formula	space group	case	method	remark	result
orthorhombic Ba1 Mg1 O2	Pnma, no. 62	-	PET-OMat-S (machine-learned potential)	-	shear modulus (Hill average) 37.59 GPa; Young's modulus (Hill average) 98.18 GPa; energy relative to the P4/nmm structure 29.96 meV/atom; Poisson's ratio (Hill average) 0.306; longitudinal speed of sound in a polycrystal 5.220 km/s; transverse speed of sound in a polycrystal 2.760 km/s
cubic Al2 Te4 Zn1	Fd3̄m, no. 227	-	HSE06	-	calculated smallest direct gap 1.396 eV
cubic Se1 V3	Pm3̄n, no. 223	at the lattice parameters of Nb₃Se	HSE06	-	lowest optical phonon at the zone centre (negative if imaginary) -245.2 cm⁻¹
orthorhombic Al1 Ga5 P4 Sb2	Pmm2, no. 25	+0.75% biaxial strain parallel to (001)	MACE-MPA-0 (machine-learned potential)	without LO-TO splitting	highest zone-center phonon 390 cm-1
monoclinic Cu3 O6 Sc2 Y1	C2/m, no. 12	-	PBEsol	doubtful: it relaxed to a cell whose proportions differ from the given one's by over 8%	mean electronic relative permittivity 5.750; long-wavelength refractive index (mean over directions) 2.398
rhombohedral Al1 Bi1 La1 O6 Ti1	R3, no. 146	-	r2SCAN	-	formation energy -2.88 eV/atom
monoclinic As1 Ga1 In3 N2 Sb1	Cm, no. 8	-	BEEF-vdW	-	density of states within about 0.4 eV of the Fermi level 0.139 states/eV per atom
trigonal F6 Li2 Pb1	P3̄1m, no. 162	-	HSE06	-	elastic constant C33 106.5 GPa; elastic constant C44 43.21 GPa; Poisson's ratio (Hill average) 0.253; longitudinal speed of sound in a polycrystal 4.371 km/s; transverse speed of sound in a polycrystal 2.512 km/s; elastic Debye temperature 368.6 K
tetragonal Au1 Pd1 Ti1	I4mm, no. 107	-	PBEsol	-	elastic constant C13 140.0 GPa; elastic constant C33 305.9 GPa; elastic constant C44 79.26 GPa; Poisson's ratio (Hill average) 0.373
rhombohedral I6 Na2 Pt1	R3̄, no. 148	-	HSE06+D3(BJ)	-	calculated band gap 1.62 eV
cubic Ba1 Na1 O6 Sc1 W1	F4̄3m, no. 216	-	PBEsol	doubtful	electron effective mass 0.59 m_e
trigonal Hf3 S2 Se3 Te1	P3m1, no. 156	(0001) biaxial strain, ε∥ = -2.4%, ε⊥ = 0	r2SCAN	-	density of states within about 0.2 eV of the Fermi level 0.165 states/eV per atom
monoclinic Ca2 F8 Sn1	C2/m, no. 12	+1.5% [010]/[001] shear strain	SCAN+rVV10	-	calculated band gap 5.51 eV
monoclinic Pt2 S6 Ti1	C2/m, no. 12	-	LDA	doubtful: it includes the strain energy of another functional's geometry	formation energy -0.85 eV/atom
tetragonal Ag2 S4 Sn1 Zn1	I4̄, no. 82	at 4 GPa	PET-OMAD-S (machine-learned potential)	without LO-TO splitting	highest zone-center phonon 359 cm-1
In2Te5(I)	Cc	-	rVV10	without LO-TO splitting	highest zone-center phonon 186 cm-1
rhombohedral Mg1 S3 Si1	R3̄, no. 148	-	DSH	-	calculated band gap 2.87 eV
tetragonal In1 Nd1 O1 Se2	P4/nmm, no. 129	at 4.5 GPa	PBEsol+SOC	-	magnetic moment 0.56 μB/atom
rhombohedral S2 Sn1 Sr1	R3̄m, no. 166	-	LDA (VWN)	-	electron effective mass 0.25 m_e
cubic Ga1 Ir1 Rh1 Sc1	F4̄3m, no. 216	at the lattice parameters of ScIrCoGa	HSE06	without LO-TO splitting	highest zone-center phonon 311 cm-1
orthorhombic Hf2 Pb1	Cmcm, no. 63	-	HSE06	-	calculated band gap 0.00 eV
LiScAuIn	F-43m	-	PBEsol	doubtful	mean electronic relative permittivity 21.19; mean lattice thermal conductivity at 300 K 6.000 W/(m K); mean lattice thermal conductivity at 300 K with a single isotope of each element 6.047 W/(m K); long-wavelength refractive index (mean over directions) 4.604
hexagonal Ge1 N1 Ti2	P6₃/mmc, no. 194	-	WC	-	density of states within about 0.2 eV of the Fermi level 0.536 states/eV per atom
MoSSe	Cm	+1.5% biaxial strain in the (100) plane	GFN1-xTB (tight binding)	doubtful: it relaxed to a cell whose proportions differ from the given one's by over 8%	lowest optical phonon at the zone centre (negative if imaginary) 91.61 cm⁻¹